Computed values

Calculations on CaV2O6 (C2/m) (at 6 GPa) with LDA yield a directionally averaged hole effective mass (harmonic mean) of 1.757 m₀.

With PBE, we obtain for TiSiO4 (Cmmm) a frequency of the lowest Γ-point optical mode (negative values denote imaginary frequencies) of 25.88 cm⁻¹.